At the PET-MAD-S 1.6 (machine-learned potential) level, an yttrium-on-barium substitution in BaSrIn2O5 [Cc, #9] (on 1 of 4 sublattice sites) shows an energy of substitution of -1.09 eV.

At the PBEsol level, a neutral O interstitial in Al2Cu [P-3m1] (27-atom cell) shows a density of electronic states g(E) within roughly 0.4 eV on either side of the Fermi level of 0.271 states/eV per atom.

At the PET-OMAD-S+D3(BJ) (machine-learned potential) level, ordered BiSbS0.5Te1.5Se [Pm, #6] shows a bulk modulus of 39 GPa.

At the PBE level, a (110) film of FePt (about 8 Å thick, with Ni for the outermost Fe) shows a density of electronic states g(E) within roughly 0.2 eV on either side of the Fermi level of 0.848 states/eV per atom, a degree of spin polarisation around EF of -24.60 % and a maximum spin magnetic moment on a single atom of 3.012 μ_B.

At the r2SCAN level, ordered BaHf0.5Zr0.5O3 [P4/mmm, #123] shows an average electron effective mass of 0.53 m0.

At the PBEsol level, MoRe [R-3m, #166] (remark: doubtful: it includes the strain energy of another functional's geometry) shows a formation enthalpy of 0.23 eV atom⁻¹.

According to r2SCAN+rVV10, a neutral selenium-site vacancy in Na2SeO4 (disodium selenate) [Fddd, #70] (calculated in a cell of 28 atoms) has a total spin moment per cell of 6 μ_B and a maximum spin magnetic moment on a single atom of 1.280 μ_B.

According to MACE-MPA-0 (machine-learned potential), the (100) facet of NdAu2Si2 [I4/mmm, #139] (d_slab = 4.3 Å) (remark: not the ground state) has a surface energy of 0.95 J/m².